When a sheet of HfSe2 (two layers, parallel, Se over Se) is calculated with HSE06+D3(BJ)-ATM, the electron affinity (EA) is 4.92 eV.

We ran PBE+D3 on a two-dimensional structure of BiSbTe3 (bilayer, 0° twist, Te atop Te) (remark: doubtful) and found that its electron affinity (EA) is 4.38 eV.

When a two-dimensional structure of Bi2SeTe2 (two monolayers stacked with a 180° twist, tellurium above bismuth) is calculated with LDA (remark: doubtful), the electron affinity (EA) is 4.85 eV.

When a two-dimensional structure of tungsten disulphide (WS2) is calculated with HSE06, the electron affinity (EA) is 3.65 eV.